Simulation summary

| compound | symmetry | system | method | theoretical band gap [eV] | observed |
|---|---|---|---|---|---|
| PtNi7 | P-6m2 | - | DFT (r2SCAN) | 0.00 | - |
| hexagonal Mn₆BSi₂ | P-62m, #189 | treated as non-magnetic | r2SCAN-L | 0.00 | - |
| ε-W₂C | - | [0001] axis strained by +1.6%, remaining dimensions unchanged | HSE12s | 0.00 | unstrained W2C (orthorhombic, Pbcn): band gap = 0 eV (metallic, no gap) |
| trigonal ordered Ga₀.₅Al₀.₅As | P3m1, #156 | - | DFT (r2SCAN) | 1.20 | - |
| hexagonal CdWN₂ (cadmium tungsten nitride) | P6₃/mmc, #194 | fixed ZnWN₂ cell | r2SCAN+SOC | 0.63 | - |
| rhombohedral Mg₃Ga₂O₆ (magnesium gallium oxide) | R3m, #160 | fixed Mg₃In₂O₆ cell | hybrid DFT (HSE06) | 3.05 | - |
| ScWO4 | Cmmm | - | hybrid DFT (HSE06) | 0.00 | - |
| tetragonal LiZnCdGaSe₄ | I-4, #82 | - | B1WC | 2.40 | - |